[PET-OMat-S+D3(BJ) (machine-learned potential)] AlGa2AsSb2 (space group No. 44): K0 = 56 GPa
[WC] Pt3Pd2 (space group C2/m), (001) surface, 13.1 Å film (remark: doubtful): density of states within about 0.2 eV of the Fermi energy = 1.738 states/eV per atom
[PW91] Sn5Ge3Si2 (space group Cm), Al substituting for Ge (next to 2 Si and 2 Sn), 16.7% Al: density of states within about 0.4 eV of the Fermi energy = 0.163 states/eV per atom
[PBEsol] NiO2 (space group I4/m): calculated bandgap energy = 0.44 eV
[HSEsol] CaV2O6 (space group C2/m), (010) surface, 7.3 Å film: calculated Eg (direct) = 4.411 eV
[revTPSS] Mo4S3Te5 (space group Cm): calculated maximum gap around the Fermi energy = 0.548 eV, calculated occupied-unoccupied gap = 0.548 eV
[PBEsol] Nb5Se4 (space group No. 87), neutral Nb vacancy (VNb) (12-fold site), supercell size: 27 atoms: average outward displacement of the defect's nearest neighbors = -0.011 Å, largest displacement of a host atom = 0.083 Å
[PET-OMat-S (machine-learned potential)] HgPb3S4 (space group Pm-3m): V/N = 25.9 A^3/atom